Simulation summary

tetragonal Mg2Y2Ag3Au (space group #107); GGA-PBEsol; average DOS within approximately ±0.4 eV of the Fermi level: 0.583 states/eV per atom; arithmetic mean of the Voigt and Reuss shear moduli: 28.60 GPa; E_Hill: 75.94 GPa; highest Γ-point phonon frequency of the simulation cell: 223.7 cm-1; alloy formation enthalpy from the P4/mmm parent compounds MgYAu2 and MgYAg2: -6.434 meV/atom; Poisson's ratio (Voigt–Reuss–Hill average): 0.328
Sc2HfZr5N8 (space group I4/mmm); PET-OMat-S (machine-learned potential); cell volume per atom: 12 Å^3/atom
Zr2Pt2GaBi (space group I-42d); GGA-PBEsol; B_0: 138 GPa
hexagonal KHBr2 (space group #194), neutral H_{i}, 32-atom supercell, referenced to the pure elements; GGA-PBEsol (remark: doubtful: two programs disagree under PBEsol); defect formation energy: 1.3 eV
cubic Ba2MgSO6 (110) (space group #225), d_slab = 8.2 Å; HSE06@PBE; theoretical minimum direct energy gap: 2.888 eV
tetragonal ordered Sn0.25Si0.25Ge0.5 (space group #115), B_{Si} (site 2 of 2), on 1 of 6 sublattice sites; GGA-PBEsol; theoretical E_gap (HOMO-LUMO): 0.000 eV
monoclinic Ga6AlAs4Sb3 (space group #8), neutral Ga_{As} (site 1 of 4), 42-atom supercell, referenced to the pure elements; GGA-PBEsol; defect formation energy: 1.6 eV
ZrTiI4 (space group Cm), sheet, 3 layers; MACE-MPA-0+D3(BJ) (machine-learned potential); cleaving energy: 0.3 J m⁻²
monoclinic Cu2CrGaO4 (space group #12); PBEsol+DMFT; long-time d-shell moment in the paramagnet (maximum over sites): 2.920 μ_B; largest instantaneous d-electron local moment: 3.064 μ_B
tetragonal Ba4SbTe2Br (100) (space group #139), d_slab = 6.9 Å; GW (G₀W₀@r²SCAN); theoretical energy band gap: 2.7 eV
Sc2RhPd (space group P4/mmm), (110) surface, 6.8 Å film; GGA-PBEsol; E_vac − E_F: 3.9 eV
O3-NaCoO2 (11-20), d_slab = 7.2 Å; r²SCAN (remark: doubtful: the run may have ended in a false, metastable or unconverged electronic or spin state); magnetic moment per atom: 0.8 Bohr magnetons per atom
NbPt3Al2 (space group P4/mmm); MACE-MPA-0 (machine-learned potential); B_0: 207 GPa
rhombohedral TaS2 (space group #166), Sb_{Ta}, on 1 of 8 sublattice sites; r²SCAN+D3(BJ); lattice constant a: 3.454 Å; length of lattice vector c: 35.48 Å; average of the 6 shortest interatomic distances from the doping site: 2.567 Å; relative change in mean atomic volume: 3.869 %
hexagonal Mg4LaCu (space group #189), neutral V_{Mg} (next to 2 Cu, 2 La and 8 Mg), supercell size: 54 atoms; GGA-PBEsol; average DOS within approximately ±0.4 eV of the Fermi level: 0.674 states/eV per atom
tetragonal YBiSe (100) (space group #129), d_slab = 10.6 Å; HSE; E_vac − E_F: 4.7 eV